Calculations on a (100)-oriented slab of ScFeSi (slab thickness of about 10 Å, indexed in the ordered cell, Fe atoms nearest the surface replaced with Ni) with DFT-PBEsol yield a net magnetic moment of 0.08 μB per atom. Calculations on a (111) film of VPd3 (about 11 Å thick, with Zn for the outermost Pd) with optB88-vdW yield a net magnetic moment of 0.55 μB per atom. With DFT-HSE06, we obtain for a (100)-oriented slab of Fe5Rh (thickness of about 13 Å, with substitution of the outermost Fe by Ni) a net magnetic moment of 2.18 μB per atom. Calculations on the (010) surface of KMnF4 (P21/c) (7.7 Å film) with PBEsol+U yield a net magnetic moment of 0.67 μB per atom.